Simulation summary

According to r²SCAN, Sr3Cr2O6 (space group I4/mmm) has a total magnetic moment per atom of 0.55 μB/atom.
At the PBEsol+U level, GdVO4 (space group P4/nbm, no. 125) (-1% [110] uniaxial strain) shows a total magnetic moment per atom of 1.17 μB/atom.
According to HSE06, ScCo4Zn (space group F-43m) (+1.5% uniaxial strain along [111]) has a total magnetic moment per atom of 1.05 μB/atom.
At the rVV10 level, FeGa2O4 (space group P-3m1, no. 164) shows a total magnetic moment per atom of 0.60 μB/atom.
According to SCAN+rVV10, Mn4Al3Si (space group P4/mmm, no. 123) has a total magnetic moment per atom of 1.00 μB/atom.
According to SCAN+rVV10, NiRe2O8 (space group P-3m1) has a total magnetic moment per atom of 0.18 μB/atom.
According to r²SCAN, MnFe2ZnN (space group P4/mmm, no. 123) (biaxial ε_∥ = +1%, (110) plane) has a total magnetic moment per atom of 1.63 μB/atom.
According to PBEsol, Fe3GaSi2 (space group P6/mmm, no. 191) (biaxial ε_∥ = +1.6%, (0001) plane) has a total magnetic moment per atom of 0.00 μB/atom.
At the r²SCAN level, Ta3CrMo2Co3Pt3 (space group P-1, no. 2) (remark: doubtful) shows a total magnetic moment per atom of 0.30 μB/atom.
At the AM05 level, FeCo4Pd (space group P3m1) shows a total magnetic moment per atom of 1.56 μB/atom.
At the mBEEF level, Y3MoO6 (space group R-3, no. 148) shows a total magnetic moment per atom of 0.30 μB/atom.
At the LDA level, CoIrAg (space group I4mm, no. 107) shows a total magnetic moment per atom of 0.33 μB/atom.
At the r²SCAN level, FeTaF6 (space group Fm-3m) shows a total magnetic moment per atom of 0.38 μB/atom.
At the PBEsol level, MoCoAl5 (space group P4/mmm, no. 123) shows a total magnetic moment per atom of 0.10 μB/atom.
According to LAK, Cs2CuPbF6 (space group Fm-3m, no. 225) has a total magnetic moment per atom of 0.10 μB/atom.
At the HSE06 level, InFeCl6 (space group P-1) shows a total magnetic moment per atom of 0.00 μB/atom.
According to PBEsol, NbCoMo4 (space group Cmmm, no. 65) has a total magnetic moment per atom of 0.29 μB/atom.
According to PBEsol+SOC, Ce2TiAlO6 (space group R-3, no. 148) has a total magnetic moment per atom of 0.29 μB/atom.
At the r²SCAN+D3(BJ) level, Fr2RhF5 (space group P4/mmm) (-1% biaxial strain in the (001) plane) shows a total magnetic moment per atom of 0.00 μB/atom.
At the r²SCAN-L level, VSe (space group P63/mmc) (-2% uniaxial strain along [0001]) (remark: not the ground state) shows a total magnetic moment per atom of 1.36 μB/atom.
At the r²SCAN level, Ta3Ni (space group Pm-3n, no. 223) (keeping the Ta3Pd lattice) shows a total magnetic moment per atom of 0.00 μB/atom.
According to PBEsol, NaMnSb (space group P4/nmm, no. 129) (-1.5% strain along [100], no Poisson relaxation) has a total magnetic moment per atom of 0.00 μB/atom.
According to HSE06, VFeF6 (space group R-3, no. 148) has a total magnetic moment per atom of 0.38 μB/atom.
At the HSEsol level, Ca4Al3CoO10 (space group C2) shows a total magnetic moment per atom of 0.11 μB/atom.